When the gas-phase dissociation MoCpMe(CO) → MoMe(CO) + Cp is calculated with ωB97M-V//ωB97X-D3(BJ) (remark: not checked against measurements; a ground state's spin is unsure), the bond dissociation energy at 0 K is 3.89 eV. We ran LAK on r2SCAN geometries on an O atom (bonded to 2 In and 1 Ga; 3.37 Å from the defect) at interstitial H (charge -1; as a hydroxyl; nearest metals Ga at 2.7 Å, In at 2.8 Å, In at 2.8 Å, Zn at 2.9 Å and In at 2.9 Å) in amorphous InGaZnO4 (remark: such values missed their lab check; a learned potential made the glass; it may ionize in a larger cell; metals trap two of the electrons, and in HSE06 such forms are almost never as stable as charge +1) and found that its quadrupole coupling C_Q of ¹⁷O is 4.24 MHz. We ran DD-r2SCAN on an As dopant on a Si site in low quartz (silicon(IV) oxide) (net spin 0 μB at charge +1 and 1 μB at charge 0) (remark: one charge is never the lowest (negative U); such values missed their lab check) and found that its relaxation energy (charge +1, from the geometry of charge 0) is 3.22 eV, its Huang Rhys factor (charge +1, from the geometry of charge 0) is 94, its effective phonon energy (charge +1, along the +1/0 configuration coordinate) is 32 meV, its relaxation energy (charge 0, from the geometry of charge +1) is 2.89 eV, its Huang Rhys factor (charge 0, from the geometry of charge +1) is 73 and its effective phonon energy (charge 0, along the +1/0 configuration coordinate) is 36 meV. When the densely packed, square-faceted A step on the (111) facet of cobalt disilicide (CoSi2) (fluorite structure, unreconstructed, terrace ending in a whole Si-Co-Si layer, one layer high, from the vicinal (112) surface with terraces 8.7 Å wide, third lowest-energy edge termination in PBEsol at midway chemical potentials, whose least coordinated atom is Co with 4 neighbours, with 1 fewer Si atom per period than the crystal and its terraces would have, mean over the Si atoms with 9 neighbours within 2.76 Å) is calculated with PBEsol, the outward displacement from the bulk site (normal to the vicinal surface) is -0.05 Å and the mean change in its bond lengths from the bulk is -1.2 %.